First-principles data

Crystal & Space group & Method & Remark & Intrinsic resistivity at 300 K [micro-ohm cm] \\
\hline
SrMgAgSn$_2$ & I$\bar{4}$m2 & PBEsol & - & 14.1 \\
La$_3$Sb$_2$Te & P$\bar{3}$m1 & r2SCAN & - & 25.8 \\
MgAg$_2$Sn & P4/mmm & r2SCAN & - & 7.4 \\
Pt$_5$InGa & P4/mmm & r2SCAN & doubtful & 18.9 \\
Nb$_2$BP & P6$_3$/mmc & r2SCAN & - & 22.9 \\
ZrTi2C & Cmmm & PBEsol & - & 28.6 \\
TaWMo$_2$N$_4$ & P$\bar{3}$m1 & PBEsol & - & 14.8 \\
TiCu2Ga & P4/mmm & PBEsol & - & 25.0 \\
Ti$_3$NbRu$_4$ & Pmmm & PBEsol & - & 13.7 \\
Ti2NbB2 & P4/mbm & PBEsol & - & 26.1 \\
SrMg$_2$Si$_2$ & I4/mmm & PBEsol & - & 35.2 \\
BaSr$_2$SnN & P4/mmm & PBEsol & - & 53.6 \\